Within r2SCAN, NaSbO₃ (Fddd, no. 70) is found to have a net spin moment of 0.00 μ_B/atom.
TlPuO₃ (P4/mbm, no. 127) was studied in r2SCAN, where its net spin moment equals 0.60 μ_B/atom.
Within r2SCAN+U, Cs₂TaVBr₆ (P-3m1, no. 164) is found to have a net spin moment of 0.00 μ_B/atom.
Within r2SCAN+U, Rb₂NaCeI₆ (Fm-3m, no. 225) (remark: the magnetic order is undecided) is found to have a net spin moment of 0.10 μ_B/atom.